Compound; System; Functional; Remark; Nearest surface Al distance from adsorbate O [Å]; Nearest surface Cu distance from adsorbate C [Å]; Longest Al–C bond in the adsorbed species [Å]; Longest Al–O bond in the adsorbed species [Å]; Longest O–C bond in the adsorbed species [Å]; Maximum C-C bond length within the adsorbate [Å]
Al(hfac)(CH3)2 adsorbed on Al/Cu-terminated θ-CuAl2(101); hfac: hexafluoroacetylacetonate; rev-vdW-DF2; some starts fell apart, so it may be short-lived; 1.86; 2.10; 1.97; 1.95; 1.47; 1.52